Computed values

SrCaFe₂O₅ (strontium calcium iron oxide) (space group Pna2₁) / r²SCAN+U / mean Bader basin volume V_Bader of Sr 16.1 Å3 / mean Bader basin volume V_Bader of Ca 11.7 Å3 / mean Bader basin volume V_Bader of Fe 8.8 Å3 / mean Bader basin volume V_Bader of O 14.3 Å3
C9H8S3 (space group P212121) / r²SCAN+rVV10 shifted to the HSE06 gap / direct absorption onset at α = 1 μm⁻¹ 3.33 eV / theoretical onset energy in excess of the band gap Eg 0.01 eV / direct absorption onset at α = 10 μm⁻¹ 3.40 eV / direct optical absorption coefficient α at λ = 589 nm 0.00 per μm / photovoltaic efficiency limit of a 0.5 μm film from direct optical transitions 2.1 %